DFT results

Compound; Symmetry; System; Functional; Theoretical bandgap energy [eV]
orthorhombic Li2PbHfSe4; Pmm2; pressure: 2 GPa; DFT (LDA); 0.18